Calculations on a titanium dopant on a gallium site neighboring a lithium dopant on a gallium site in β-gallium(III) oxide [C2/m] (charge +1, spin 1, on the Ga site with 4 O at a mean 1.84 Å and the Ga site with 6 O at a mean 2.00 Å, about C1 symmetry, nucleus: Ga with 4 O at 1.82 to 1.89 Å, 4.73 Å from the atom with the most spin) with HSE06 (remark: the isotropic part lacks core polarization) yield a Fermi contact term for ⁶⁹Ga of -39.1 MHz and a dipolar hyperfine coupling T(⁶⁹Ga) (A∥ = A$_{iso}$ + 2T) of 0.73 MHz.
Calculations on the reaction Al(CH3)3* → Al(CH3)2* + CH3* on Al-terminated γ-TiAl(110) precovered with 19.0 Ti per nm² (1.37 nm² cell) with rev-vdW-DF2 (remark: the barrier may be too high, as the path starts above the reactants' lowest state; the surface itself rearranges; the layer rearranges into a lower form than its reference) yield an Al-C separation at the saddle point for the dissociating bond of 2.59 Å, a magnitude of the TS imaginary frequency with the slab atoms held fixed of 34 cm-1 and a ZPVE correction to the forward barrier height of -0.07 eV.
With r2SCAN molecular dynamics, we obtain for the recoil ejection of H from the surface of initially bare β-Si3N4(10-10), then modified (added HF: 0.8 per nm²) (T = 0 K, cell area A = 1.32 nm², E$_{recoil}$ = 4.832 eV, outward and ⊥ surface, H bound to 1 surface N, height −1.33 Å relative to the topmost atom, single trajectory) a ΔPE at 1.9 fs of 1.81 eV, a ΔPE at 4.7 fs of 3.80 eV, a ΔPE at 12.92 fs of 4.17 eV and a ΔPE at 22.79 fs of 4.08 eV.
With r2SCAN+rVV10, we obtain for the reaction Si-O + CH3OH → Si-OCH3 + H-O of one molecule with one Si-O bond in phosphosilicate glass with one P to eight Si (modelled as Si32P4O74) (at one 1.61 Å bond picked as typical, with the attacked Si bonded to 4 O, and the leaving O to 2 Si at an angle of 132° to the bond, in the product) (remark: the glass is a bond-switching model) an interatomic distance from the attacked Si center to the leaving-group O of 2.99 Å, a Si–O distance (attacked atom to the molecule's O) of 1.62 Å, an O–H distance (O from the molecule, H the transferred atom) of 3.24 Å and a distance of the transferred hydrogen atom from the leaving oxygen atom of 0.97 Å.
Calculations on Y on Hf's site next to interstitial H in HfZrO4 [Pc] (polar orthorhombic phase, Hf and Zr in alternate (001) planes, charge +1, spin 1/2, about C1 symmetry, nucleus: O with 2 Zr at 2.11 to 2.16 Å, 1 O at 2.34 Å and 1 Y at 2.38 Å, with the most spin) with r2SCAN on HSE06 geometries (remark: in a test radical the isotropic part was over 25% off the all-electron value) yield an isotropic hyperfine interaction with the oxygen-17 nucleus of -76.0 MHz and an electron–nuclear dipolar coupling constant T for ¹⁷O (A∥ = A$_{iso}$ + 2T) of -83.8 MHz.
With ωB97M-V//ωB97X-D3(BJ), we obtain for the reactant complex of the gas-phase abstraction Pt(CH3)2(cod) + O → Pt(cyclo[CH2CH2CHCHCH2CHCHCH])(CH3)2 + OH (triplet; cod: 1,5-cyclooctadiene) (remark: not checked against measurements) an enthalpy at 298 K with respect to the infinitely separated reactants of -73.9 kJ/mol.
With rev-vdW-DF2, we obtain for the reaction Rh(CH2CHCH2)(CO)2* → Rh(CH2CHCH2)(CO)* + CO* on Si-terminated MnP-type RhSi(011) (axes b < a < c) precovered with 20.2 Rh per nm² (1.58 nm² cell) (remark: the surface itself rearranges) a Rh-C separation at the saddle point for the dissociating bond of 2.44 Å, a magnitude of the TS imaginary frequency with the slab atoms held fixed of 47 cm-1, a net charge on the adsorbate at the saddle point (Bader partitioning) of -0.41 e and a ZPVE correction to the forward barrier height of -0.01 eV.
Calculations on the reaction SiH4* → SiH3* + H* on Ru/Si-terminated CsCl-type RuSi(110) precovered with 2.1 tmm per nm² (0.97 nm² cell, tmm: trimethylenemethane) with RPBE//rev-vdW-DF2 (remark: the clean surface's value is doubtful) yield a ΔE$_{TS}$ relative to the clean surface (gas-phase reference for both) of -0.03 eV.
Calculations on C on O's site in bixbyite In2O3 [Ia-3] (net spin 0 μB at charge +6 and 1 μB at charge +5) with DD-r2SCAN (remark: it has rearranged away from the named sites; one charge is never the lowest (negative U); an unsure charge correction; the host also self-traps holes; from an extrapolated curve; such barriers missed their lab check, and real ones can be far lower) yield a Marcus hole-capture barrier, q = +5 of 0.55 eV.
Calculations on an ordered monolayer of the alcohol C8H18O (R-OH → RO* + H*, R = octyl, H* on a surface anion) on bare wurtzite ZnO(10-10) (2.98 molecules per nm², 1 per cell) with optB88-vdW on rev-vdW-DF2 geometries (remark: this kind of calculation missed its lab check; such changes were mostly too negative) yield a work function shift ΔΦ on coating (vacuum-level step, excluding band bending) of -0.74 eV.
Calculations on the gas-phase reaction Ru(C2H5)Cp(CO)2 + SiH3OH → Ru(OSiH3)Cp(CO)2 + C2H6 (second reactant: a molecular model of a lone silanol, in its smallest model; surface modeled: silica) with PBE0-D3(BJ)//ωB97X-D3(BJ) (remark: not checked against measurements) yield an enthalpy of the singlet transition state for step 2 of 2 relative to the separated reactants at 298 K of 72.1 kJ/mol.
Calculations on a silicon vacancy near the interface of SiO$_2$ with the two polar faces of 4H-SiC in model 4 (site bound to 4 C in 4H-SiC, 6.4 Å from interface 2, where its (000-1) carbon face meets SiO$_2$) with HSE06 (remark: one site in one model; the defect moves or rebonds away from this site; this method missed its lab check) yield a (+2/+1) charge transition level above the VBM of 4H-SiC of 1.24 eV, a +2/+1 transition level below the CBM of 4H-SiC of 1.89 eV, a thermodynamic charge-state transition energy (+2/+1) measured from the valence band top of amorphous SiO$_2$ of 3.78 eV and an E$_C$ − E$_t$ (+2/+1, a-SiO$_2$) of 3.69 eV.
With HSE06, we obtain for a calcium dopant on an aluminum site neighboring a calcium dopant on an aluminum site in AlN (aluminum nitride) (charge 0, spin 1, about C1 symmetry, nucleus: N with 3 Al at 1.90 to 1.95 Å and 1 Ca at 2.19 Å, 3.4 Å from the atom with the most spin) an integrated p spin density inside the atomic PAW sphere of 0.489 electrons.
With r2SCAN+rVV10, we obtain for one Sn adatom at the triangular-microfaceted B step of the Rh(111) surface (remark: this method missed its lab check on barriers; the slab's magnetism may be an artefact) an activation energy for adatom hopping on the upper terrace of 0.146 eV, an E$_a$ for hopping along the step foot of 0.444 eV, an E$_a$ for step descent by hopping (initial state at the upper step edge) of 0.560 eV, an additional step-edge barrier for hopping down, taken as descent saddle energy minus terrace saddle energy of 0.536 eV, a step-down diffusion barrier via atomic exchange, relative to the upper-edge site of 0.510 eV and an ESB for descent by exchange (descent transition state relative to terrace transition state) of 0.486 eV.
Calculations on a shorted capacitor of wurtzite Al0.67Sc0.33N (0001) on Pt(111) and under Ti(0001) (8 cation planes thick, ordered alloy with zigzag chains of the rarer cation, fcc Pt and hcp Ti strained to fit the film, single domain) with PBEsol with a finer k-mesh on r2SCAN+rVV10 geometries (remark: not checked against measurements; an electrode reconstructed; an interface reacted) yield an up-polarity energy with respect to down polarity of 2.35 J/m2.
Calculations on C bound to the Ni vacancy in NiSi$_2$ (nickel disilicide) [Fm-3m] (C coordinated by 4 Si) with r²SCAN (remark: rough, from a coarse k-mesh) yield a relaxation volume of 0.1 Å3.
With PBEsol, we obtain for the CsCl-type IrAl(110)/15.8 O atoms per nm²/CsCl-type IrAl(110) junction (sequence from the lowest layer up, close-packed atomic rows parallel to each other) (remark: the same calculation in r2SCAN missed its lab check; an idealized interface; the parted faces rebuild; a lower structure may exist) a W$_{sep}$,min of 1.49 J/m2.
Calculations on Ga on Si's site in NiSi [Pnma] (MnP type structure, 96-site supercell) with r²SCAN (remark: so small an offset may be numerical) yield an offset Δr(Ga) from the lattice site of 0.06 Å.
Calculations on TiO$_2$ (titania) [I4$_1$/amd] (anatase structure, shear on the (001) plane along [010], all other stress components relaxed) with PBEsol (remark: the same calculation in r2SCAN missed its lab check; in r2SCAN an instability sets in before the peak) yield a theoretical shear strength at the first true-stress peak of 6.68 GPa.
Calculations on an O atom (bonded to 2 In and 1 Ga at 1.88 to 2.55 Å) in amorphous In-Ga mixed oxide with a molar In-to-Ga ratio of 2:1 (quenched structure 8, no defects) with LAK on r2SCAN geometries (remark: such values missed their lab check; a learned potential made the glass) yield a ¹⁷O QCC (C_Q) of -4.78 MHz.
Calculations on the AlH(CH$_2$)(CH$_3$) + HF abstraction channel of the gas-phase F + AlH(CH$_3$)$_2$ reaction with PW6B95-D3(BJ)//ωB97X-D3(BJ) yield a heat of reaction ΔH at 298 K of -149.6 kJ/mol.
Calculations on an O atom (bonded to 3 In and 1 Zn; 2.99 Å from the defect) at interstitial H (charge -1; as a hydroxyl; nearest metals Zn at 2.4 Å, In at 2.5 Å, Zn at 2.7 Å, In at 2.9 Å and In at 3.0 Å) in amorphous oxide with a metal composition of In:Ga:Zn = 2:1:2 with r²SCAN (remark: such values missed their lab check; a learned potential made the glass; it may ionize in a larger cell; metals trap two of the electrons, and in HSE06 such forms are almost never as stable as charge +1) yield a ¹⁷O QCC (C_Q) of 1.72 MHz and an EFG asymmetry parameter η of 0.55.
Calculations on the gas-phase protolysis MoCp2Cl2 + N2H4 → Mo(NH2NH)Cp2Cl + HCl with r2SCAN-D4//ωB97X-D3(BJ) (remark: the same calculation in ωB97M-V missed its lab check on activation energies) yield an enthalpy of the singlet transition state for step 1 of 2 relative to the separated reactants at 298 K of 88.3 kJ/mol.
Calculations on the etch reaction CaO(s) + 2 HCOOH(g) → Ca(HCOO)2(g) + H2O(g) of CaO bulk [Fm-3m] with HSE06-D3(BJ)//r2SCAN+rVV10 (remark: only r2SCAN+rVV10 has a lab check's verdict) yield a ΔE$_{overall}$ per atom removed of 0.78 eV.